Simulation summary

With HSE06, we obtain for Co on the Ga site (Co_Ga) in In₃GaO₆ (space group Ia-3) a transition level above valence band (+1/0) of 0.78 eV, a transition level below conduction band (+1/0) of 1.96 eV, a transition level above valence band (0/-1) of 1.77 eV and a transition level below conduction band (0/-1) of 0.98 eV.